Task: estimate the r2SCAN result for Au3Pt2Pd3 in Immm.
Answer: first-neighbor distance r(Pd–Au) 2.80 Å and Pt–Pt nearest-neighbor distance 2.80 Å

Task: estimate the r2SCAN+rVV10 result for PdCsTe in C2/m.
Answer: first-neighbor distance r(Pd–Te) 2.60 Å and first-neighbor distance r(Cs–Pd) 3.43 Å

Q: What does r2SCAN give for BaBe2As2O8 in P-3m1?
A: The first-neighbor distance r(Be–O) is 1.57 Å, the first-neighbor distance r(As–O) is 1.64 Å and the first-neighbor distance r(Ba–O) is 3.04 Å.

Q: What does r2SCAN give for SrNa4F6 in R-3c?
A: The first-neighbor distance r(Na–F) is 2.28 Å and the first-neighbor distance r(Sr–F) is 2.37 Å.

Q: What does r2SCAN+rVV10 give for C9H11N3O2 in P-1?
A: The first-neighbor distance r(H–N) is 1.04 Å, the first-neighbor distance r(C–H) is 1.08 Å, the first-neighbor distance r(C–N) is 1.16 Å, the first-neighbor distance r(C–O) is 1.22 Å and the C–C nearest-neighbor distance is 1.36 Å.

Q: What does r2SCAN give for Mn2CeGeN in Cmcm?
A: The first-neighbor distance r(Mn–N) is 1.91 Å, the first-neighbor distance r(Mn–Ge) is 2.53 Å and the first-neighbor distance r(Ce–N) is 2.70 Å.

Task: estimate the r2SCAN+rVV10 result for C10H8O8Zn in C2/c.
Answer: first-neighbor distance r(H–O) 0.98 Å, first-neighbor distance r(H–C) 1.08 Å, first-neighbor distance r(C–O) 1.27 Å and first-neighbor distance r(Zn–O) 1.93 Å

Q: What does r2SCAN+rVV10 give for Pd3YBa2Sb4 in P-4m2?
A: The first-neighbor distance r(Pd–Sb) is 2.71 Å, the first-neighbor distance r(Y–Sb) is 2.96 Å and the first-neighbor distance r(Ba–Sb) is 3.61 Å.